Calculations on tellurium on a lattice site in diamond cubic Si (space group No. 227) (charge +1, spin 1/2, about Td symmetry, nucleus: Si with 4 Si at 2.36 Å, 4.26 Å from the atom with the most spin, mean of 12 alike) with PBEsol on HSE06 geometries (remark: probably depends on the cell's size; sensitive to the k-mesh) yield a net spin on the atom (in its Voronoi cell) of 0.002 electrons. Calculations on interstitial Fe in 4H-SiC (space group P63mc) (4H polytype, charge +1, spin 3/2, about C3v symmetry, nucleus: Si with 4 C at 1.86 to 1.88 Å, 3.93 Å from the atom with the most spin, mean of 3 alike) with PBEsol on HSE06 geometries yield a net spin on the atom (in its Voronoi cell) of 0.019 electrons.